First-principles data

Formula & Space group & System & Method & Remark & Result \\
\hline
a-InGaO (In:Ga = 1:2) & - & Ga atom (neighbours O at 1.84, 1.86 and 1.88 Å; nearest metal Ga at 3.01 Å; 2.94 Å from the defect) with the most spin in its sphere at an O vacancy holding one H (charge 0; as H on metal; the missing O was bonded to 1 In and 2 Ga; nearest metals Ga at 1.8 Å, In at 2.2 Å, Ga at 2.3 Å, Ga at 3.3 Å and Ga at 3.7 Å) & LAK on r2SCAN geometries & a learned potential made the glass; this form is never the stable one in HSE06 & atomic s spin population ρ_s in the PAW sphere 0.137 electrons; on-site p spin magnetisation within the PAW radius 0.123 electrons; d-orbital spin population in the atom's PAW sphere -0.001 electrons \\
ferroelectric orthorhombic HfO2 & - & In replacing Hf, charge 0, spin 1/2, about C1 symmetry, nucleus: Hf with 7 O at 2.09 to 2.24 Å, 3.54 Å from the atom with the most spin & r2SCAN on HSE06 geometries & a lower, rearranged state exists; the electron may be partly the host's own & local spin population from Voronoi analysis -0.005 electrons \\
BAs & F-43m, No. 216 & zirconium on a boron site at a coherent twin boundary (CTB) on (111), rotational twin, charge state +1 & r2SCAN (VASP) & not checked against measurements; uncertain by about 0.005 eV from the potential step across the fault & dopant segregation energy at the site closest to the fault plane, taken from the side of the polar fault with the lower dopant energy, negative values meaning segregation is favored 0.195 eV; minimum segregation energy over sites near the planar fault, for the side of the polar fault on which the defect has the lower energy, negative if bound to the fault -0.095 eV \\
[Au(C3H3O4)(H2O)3]²⁺(aq) ⇌ [Au(C3H3O4)(OH)(H2O)2]⁺(aq) + H⁺(aq) & - & ligand, in any protonation state: malonate & DLPNO-CCSD(T)/CBS//B3LYP-D4 plus ωB97M-V/SMD solvation with no outer waters and a literature proton hydration energy & the same calculation in ωB97M-V/SMD missed its lab check; the method's mean absolute error on like measurements is 4.4 log units & dissociation constant (pKa, 25 °C) -13.0 \\
Si(100)-2×1 fully covered by Br-Si-Si-Br dimers & - & one impact of a neutral 25 eV Ne atom, incident at 0° to the surface normal, trajectory 0.93 Å from Br (height 2.1 Å above the top) and 0.70 Å from a top-level Si, 0 K slab & r2SCAN molecular dynamics & not checked against measurements; one trajectory, not a mean & KE of reflected Ne 5.89 eV; kinetic energy of reflected neon normalised to its impact energy (E/E_0) 23.5 %; final polar angle of the scattered Ne atom relative to the surface normal 49 degrees; scattering angle θ of reflected neon (from the direction of incidence) 131 degrees; kinetic energy of the Br ejected from the front 0.38 eV; exit angle of the Br ejected from the front (from the normal) 26 degrees \\
MgO & - & Li replacing Mg neighboring N replacing O, charge +3, spin 1/2, about Cs symmetry, nucleus: Mg with 6 O at 1.97 to 2.15 Å and 1 N at 2.46 Å, 2.46 Å from the atom with the most spin & PBEsol on HSE06 geometries & the isotropic part lacks core polarization & A_iso(²⁵Mg) -2.21 MHz; anisotropic ²⁵Mg hyperfine coupling constant b (A∥ = a + 2b) -0.41 MHz \\
HfZrO4 & Pc, No. 7 & Co replacing Hf, polar orthorhombic phase, Hf and Zr in alternate (001) planes, charge 0, spin 5/2, about C1 symmetry, nucleus: O with 1 Co at 2.05 Å, 2 Zr at 2.13 to 2.25 Å and 1 Hf at 2.26 Å, 2.05 Å from the atom with the most spin & HSE06 & a lower, rearranged state exists & Fermi contact hyperfine coupling a_iso of ¹⁷O -10.8 MHz; ¹⁷O anisotropic hfi parameter (A∥ − a)/2 -4.04 MHz; ¹⁷O nuclear quadrupole coupling e²Qq/h -2.04 MHz; η 0.73; local spin population from Voronoi analysis 0.139 electrons; s contribution to the site's PAW-sphere spin magnetisation 0.007 electrons \\
*HCOOH → *COOH + *H on CH3*-precovered Ru(0001), 5.9 CH3* nm⁻² & - & supercell area of 1.02 nm² & harmonic transition-state theory on r2SCAN+rVV10//rev-vdW-DF2 & the same calculation in rev-vdW-DF2 missed its lab check on clean surfaces' barriers & log10(k_1/s⁻¹), forward step, T = 200 °C 10.5; log10(k_1/s⁻¹), forward step, T = 300 °C 10.8; log10(k_1/s⁻¹), forward step, T = 400 °C 11.1; log10 of the reverse rate coefficient in s⁻¹ per surface site at 300 °C, for unit coverages of the reacting species 2.7 \\